Calculated properties

Calculations on a (11-20)-oriented surface of CrCdTlCl6 (P312, No. 149) (9.7 Å thin film) with HSE12 (remark: doubtful: it includes the strain energy of another functional's geometry) yield an E_surf of 0.22 J/m².

Calculations on the (10-10) surface of BaTlSb (P63mc) (8.4 Å film) with WC (remark: doubtful: it includes the strain energy of another functional's geometry) yield an E_surf of 0.74 J/m².

Calculations on a (010)-oriented surface of GaIn2ScN4 (C2/m, No. 12) (8.0 Å thin film) with DFT (PBEsol) yield an E_surf of 2.02 J/m².

Calculations on a (010)-oriented surface of Ca5As4P4 (C2/m, No. 12) (6.0 Å thin film) with DFT (r2SCAN) yield an E_surf of 0.68 J/m².

With hybrid DFT (HSE06), we obtain for a (100)-oriented surface of FeMnCaGe2 (I-4m2, No. 119) (7.7 Å thin film) (remark: doubtful: it includes the strain energy of another functional's geometry) an E_surf of 1.25 J/m².

Calculations on a (100)-oriented surface of Ag4Au4Pt (I4/mmm, No. 139) (8.5 Å thin film) with EAM (force field) yield an E_surf of 1.11 J/m².

With BEEF-vdW, we obtain for a (10-10)-oriented surface of Sn6CuCo (R-3, No. 148) (7.0 Å thin film) (remark: doubtful: it includes the strain energy of another functional's geometry) an E_surf of 0.29 J/m².

Calculations on a (111)-oriented surface of vacancy-ordered double perovskite TiK2Cl6 (11.2 Å thin film) with DFT (PBEsol) yield an E_surf of 0.06 J/m².

With MACE-MPA-0 (machine-learned potential), we obtain for a (010)-oriented surface of Pd3Rb2S4 (Fddd, No. 70) (5.4 Å thin film) an E_surf of 0.64 J/m².

With hybrid DFT (HSE06), we obtain for a (110)-oriented surface of MnMoV2 (F-43m, No. 216) (8.3 Å thin film) (remark: doubtful: it includes the strain energy of another functional's geometry) an E_surf of 3.20 J/m².

Calculations on a (001)-oriented surface of NbTaC2 (I41/amd, No. 141) (4.4 Å thin film) with DFT (r2SCAN) yield an E_surf of 1.75 J/m².

Calculations on a (100)-oriented surface of SnLa2Se5 (Pbam, No. 55) (4.0 Å thin film) with DFT-LDA (remark: doubtful: it includes the strain energy of another functional's geometry) yield an E_surf of 0.61 J/m².

With DFT (r2SCAN), we obtain for a (001)-oriented surface of PdTiP (Pnma, No. 62) (10.9 Å thin film) (remark: doubtful: it includes the strain energy of another functional's geometry) an E_surf of 1.69 J/m².

Calculations on a (010)-oriented surface of CuLaO3 (Ama2, No. 40) (19.0 Å thin film) with DFT (r2SCAN) yield an E_surf of 1.05 J/m².

With DFT (r2SCAN), we obtain for the (001) surface of Pd2Ag5 (C2/c) (7.3 Å film) an E_surf of 1.31 J/m².

Calculations on the (110) surface of AuInSb (F-43m) (7.1 Å film) with PET-OMat-S (machine-learned potential) yield an E_surf of 0.31 J/m².

Calculations on a (11-20)-oriented surface of PtSrO3 (R-3, No. 148) (11.1 Å thin film) with DFT (r2SCAN) yield an E_surf of 1.09 J/m².

With DFT (r2SCAN), we obtain for a (11-20)-oriented surface of Al2NbZr3C2 (P3m1, No. 156) (4.8 Å thin film) an E_surf of 2.20 J/m².

With BEEF-vdW, we obtain for the (010) surface of In2ZrF6 (C2/m) (11.6 Å film) (remark: doubtful: it includes the strain energy of another functional's geometry) an E_surf of 0.17 J/m².

With HISS, we obtain for the (10-10) surface of Nb4V2C3 (P31m) (4.6 Å film) (remark: doubtful: it includes the strain energy of another functional's geometry) an E_surf of 3.39 J/m².

With DFT (PBEsol), we obtain for the (100) surface of Co2N (Pnnm) (6.3 Å film) an E_surf of 2.34 J/m².

Calculations on a (10-11)-oriented surface of AlTa6Ti8 (R-3, No. 148) (11.8 Å thin film) with hybrid DFT (HSE06) (remark: doubtful: it includes the strain energy of another functional's geometry) yield an E_surf of 2.39 J/m².

With DFT (r2SCAN), we obtain for a (110)-oriented surface of AgAuSc (P4/mmm, No. 123) (7.4 Å thin film) an E_surf of 1.19 J/m².

With DFT-LDA, we obtain for the (110) surface of CaYRh2 (P4/mmm) (9.5 Å film) (remark: doubtful: it includes the strain energy of another functional's geometry) an E_surf of 1.55 J/m².